First-principles data

Crystal & Space group & Theory & Elastic shear modulus [GPa] & Elastic modulus [GPa] \\
\hline
VOF3 & P21/c & r²SCAN & 9 & 22 \\
HfW2O8 & C2/c & r²SCAN & 37 & 91 \\